Simulation summary

Compound  Space group  Functional  Result
Sc4FeIr  C2/c  r2SCAN  Sc 3d PDOS per atom integrated over occupied states 1.9; mean energy of the filled scandium 3d states measured from the Fermi level -1.80 eV; Fe 3d PDOS per atom integrated over occupied states 6.9; mean energy of the filled iron 3d states measured from the Fermi level -2.12 eV; Ir 5d PDOS per atom integrated over occupied states 8.2; mean energy of the filled iridium 5d states measured from the Fermi level -2.98 eV
SmRu3B2  P6/mmm  r2SCAN  Sm 5d PDOS per atom integrated over occupied states 2.1; mean energy of the filled samarium 5d states measured from the Fermi level -2.41 eV; Ru 4d PDOS per atom integrated over occupied states 7.2; mean energy of the filled ruthenium 4d states measured from the Fermi level -2.55 eV; B 2p PDOS per atom integrated over occupied states 2.3; mean energy of the filled boron 2p states measured from the Fermi level -3.78 eV